Simulation summary

Q: What does DD-r2SCANH give for CsRbLiSb (P21/m)?
A: The calculated E_g (direct) is 2.130 eV.